PET-OMat-S (machine-learned potential) run on Ga₂IrRuSr(100) surface in I4̄m2, 12.7 Å slab finished: surface energy = 1.27 J/m2
GGA-PBEsol run on HfZrSn in Pnma, (100) surface, 11.7 Å film finished: surface energy = 1.82 J/m2
HSE06 run on Ir2S3 in Pbcn, (010) surface, 12.0 Å film (remark: doubtful: it includes the strain energy of another functional's geometry) finished: surface energy = 1.53 J/m2
GGA-PBEsol run on N₅Sn₂Ti₃(100) surface in C2/m, 15.0 Å slab finished: surface energy = -0.70 J/m2